HSE gives a substitutional strontium impurity at the silver site (Sr_Ag) in wurtzite-stannite Ag₂HgSnSe₄ a (+/0) level relative to the valence band maximum of 0.47 eV and a (+/0) level's depth below the conduction band minimum of 0.00 eV.
r2SCAN with HSE06 band edges gives a substitutional chromium impurity at the arsenic site (Cr_As) in monoclinic AuAsO₄ (C2/c, no. 15) a (+/0) level relative to the valence band maximum of 1.30 eV, a (+/0) level's depth below the conduction band minimum of 2.42 eV, a (0/−) level relative to the valence band maximum of 3.04 eV and a (0/−) level's depth below the conduction band minimum of 0.67 eV.
HSE gives the selenium-vacancy pair (Se_As–V_As) in cubic GaAs (remark: the host may rearrange around Se_As–v_As(0); Se_As–v_As(-2) can rearrange into a lower defect; Se_As–v_As can rearrange into a lower defect) a (0/2−) level relative to the valence band maximum of 1.25 eV and a (0/2−) level's depth below the conduction band minimum of 0.10 eV.
DD-RSH-CAM predicts that a substitutional lithium impurity at the strontium site (Li_Sr) in orthorhombic Sr₂YAlTe₅ (Cmc2₁, no. 36) (site 4a at 0 0.12 0.36) (remark: further charges may be stable) has a (+/−) level relative to the valence band maximum of 0.35 eV and a (+/−) level's depth below the conduction band minimum of 1.66 eV.